Computed values

| formula | system | method | E(ε) − E(0) [meV atom⁻¹] | 2D uniaxial stress σ (positive in tension) [N/m] |
|---|---|---|---|---|
| Bi5SbSeTe8 | nanosheet, uniaxially strained by -0.75% along a shortest lattice vector | MACE-MPA-0 (machine-learned potential) | 0.280 | -0.350 |